Simulation summary

[RPBE//rev-vdW-DF2] hydrogen abstraction from H2O2* by acac*, yielding OOH* and Hacac*, on Ir(111), Hacac: acetylacetone (enol), acac: acetylacetonate (remark: not checked against measurements): reaction energy with each species adsorbed separately = 0.15 eV
[r²SCAN+rVV10] a single Rh adatom on Cu(111) (remark: this method missed its lab check on barriers; functionals disagree on its spin): minimum activation energy for surface diffusion by hopping = 0.033 eV
[PBE0-D3(BJ)//ωB97X-D3(BJ)] gas-phase ion-pair formation e⁻ + Ir(thd) → Ir⁻ + thd⁺ (rearranged) + e⁻, thd: 2,2,6,6-tetramethyl-3,5-heptanedionato (remark: not checked against measurements): 0 K thermochemical limit for the reaction = 7.94 eV
[r²SCAN+rVV10] OH-terminated amorphous SiO2 (4.1 OH nm⁻²), band of the rock of CH3 bonded to N (mixed with the bend of OH bonded to Si; the 2nd highest in wavenumber of 4 such; one mode per cell) at the reacting site after the step O-H* + O-Hf(C5H5)(NMe2)2* → (O)2Hf(C5H5)(NMe2)* + HNMe2 (earlier: HfCp(NMe2)3 binds at O-H and loses NMe2 as HNMe2), simulation cell of 1.5 nm² (remark: such values missed their lab check in r2SCAN+rVV10; one small patch, and a learned potential made the glass; the product may have lower forms): harmonic vibrational wavenumber ν̃ = 1157 cm^-1, harmonic frequency of the deuterated isotopologue (D replacing H) = 928 cm^-1